PBE gives Pb₃Hf₂TiO₉ (P4/mmm, no. 123) a min. optical phonon freq. at Γ (imag. as negative) of -231.6 cm-1.
PBEsol gives Li2PdO2 (Immm) (-0.75% uniaxial strain along [010]) (remark: without LO-TO splitting) a highest Γ-point phonon frequency of 635 cm-1.
vdW-DF gives WNbCN (R3m, no. 160) a volume of 11 Å³ per atom.
PBE predicts that WS3 (P4/ncc) has a ρ_calc of 4.184 g/cc, an average distance from each atom to its closest neighbor of 2.225 Å, a cell length a of 5.848 Å, a cell parameter along the c axis of 13.00 Å and a S-site bond distance averaged over the first neighbor shell of 2.294 Å.
PET-OMAD-S (machine-learned potential) predicts that zinc germanium arsenide (R3m, no. 160) ([1-100]–[0001] shear strain: +5.4%) has a ΔE vs. the undeformed cell of 5.082 meV atom⁻¹ and a shear stress τ of 1.301 GPa.
PBE+U predicts that V₇TlO₁₂ (C2/m, no. 12) has a cell length a of 10.49 Å, a unit cell dimension b of 7.636 Å, a cell parameter along the c axis of 7.576 Å and an angle β between the conventional lattice vectors a and c of 133.6 deg.
PBE gives Zn₅S₄Se (R3m, no. 160) an enthalpy of formation of -0.8 eV atom⁻¹.
PBE+U gives Mn₂Sn₂O₇ (Fd-3m, no. 227) a volume of 12 Å³ per atom.
PBE gives NiCuAl (P3m1, no. 156) ((10-10) biaxial strain, ε = +2.4%) a DOS at EF of 0.519 states/eV per atom, an average Fermi velocity of 5.099 10⁵ m/s and an average in-plane stress (tensile positive) of 4.884 GPa.
PBEsol gives Mg₃CdSe₂Te₂ (Pmmm, no. 47) a GH of 34.50 GPa, a Young's modulus (Voigt–Reuss–Hill average) of 86.37 GPa, a polycrystalline Poisson's ratio ν (Hill average) of 0.252, a longitudinal sound speed in the polycrystalline material of 4.445 km s⁻¹, an aggregate shear-wave velocity VS of 2.560 km s⁻¹ and a Debye characteristic temperature from elastic data of 295.1 K.
WC predicts that copper indium oxide (P6₃/mmc, no. 194) (lattice parameters set to CuGaO₂ values) has a calculated bandgap of 0.8 eV.
r2SCAN gives Ga₂GeSiO₇ (Cm, no. 8) an effective mass of electrons of 0.34 m_0.